formula & system & method & remark & polar angle of the HfF$_{3}$(OH) flight direction upon escape from the surface [°] & translational kinetic energy of HfF$_{3}$(OH) parallel to the surface at the moment of escape [eV] & kinetic part of the HfF$_{3}$(OH) rovibrational energy at escape [eV] & kinetic energy in the slab upon escape of the HfF$_{3}$(OH) species [eV] & maximum displacement magnitude among slab atoms when the HfF$_{3}$(OH) has just cleared the surface [Å] \\
\hline
fluorinated monoclinic HfO2(001), with 7.6 bridging F per nm², then modified (added HF: 0.9 per nm²) & recoil ejection of HfF3 from the surface, E$_{kick}$ = 11.89 eV away from the surface along its normal, on HfF$_{3}$ as a whole incl. bridging ligands, single run, 4 Hf-O and 2 F-Hf anchoring bonds, Hf 1.74 Å below the topmost atom, 1.06 nm² cell, 0 K & r2SCAN molecular dynamics & may be off, as the trajectory didn't conserve energy well & 48 & 0.27 & 1.55 & 3.47 & 0.84 \\